Simulation summary

When the band of the O-H stretch of OH bonded to Si (one mode per cell) at the reacting site after the step O-H* + HfCp2Cl2 → O-Hf(C5H5)2Cl* + HCl on α-cristobalite SiO₂(101) with a single-silanol density of 4.9 nm⁻² (1.6 nm² cell) is calculated with rev-vdW-DF2 (remark: the product may have lower forms), the mean bond distance of the stretching bonds is 0.973 angstrom.